At the DFT (r2SCAN) level, RbCm(SO4)2 [No. 13] shows a hole effective mass along the b axis of 13 m_e.

At the DFT (r2SCAN) level, KTlSeO3 [P-3m1] shows an ab-plane hole mass of 11 m_e and a hole mass parallel to the c-axis of 0.57 m_e.

At the DFT (r2SCAN) level, α′-B2CaH8 [No. 122] shows an ab-plane hole mass of 1.8 m_e and a hole mass parallel to the c-axis of 2.5 m_e.

At the r2SCAN+U level, AgCoF3 [R-3c] shows an ab-plane hole mass of 5.7 m_e and a hole mass parallel to the c-axis of 11 m_e.

At the r2SCAN+rVV10 level, AsBaCsS4 [No. 62] shows a hole effective mass along the b axis of 0.56 m_e, an effective hole mass parallel to a of 2.0 m_e and a hole mass parallel to the c-axis of 24 m_e.

At the r2SCAN+U level, CrMnO6Y2 [No. 14] shows a hole effective mass along the b axis of 1.8 m_e and a hole mass parallel to the c-axis of 2.3 m_e.

According to DFT (r2SCAN), O3Rb2Si [No. 14] has a hole effective mass at 4° from the normal to the bc plane of 39 m_e.

According to DFT (r2SCAN), CsF4TlZn [No. 11] has an effective hole mass parallel to a of 2.3 m_e and a hole effective mass along the b axis of 6.1 m_e.

According to r2SCAN+rVV10, PoS8Sn3 [No. 166] has an ab-plane hole mass of 0.71 m_e and a hole mass parallel to the c-axis of 3.2 m_e.

According to r2SCAN+rVV10, Rb2KAg3Bi2 [R-3m] has an ab-plane hole mass of 1.1 m_e and a hole mass parallel to the c-axis of 0.62 m_e.

At the r2SCAN+U+rVV10 level, CrI6Ir [No. 5] shows a mh at 4° to the (001) plane normal of 1.4 m_e, a hole effective mass along the b axis of 2.2 m_e and a mh* (4° from a) of 5.5 m_e.

According to DFT (r2SCAN), Cs3O8S2Tl [No. 164] has an ab-plane hole mass of 4.6 m_e and a hole mass parallel to the c-axis of 12 m_e.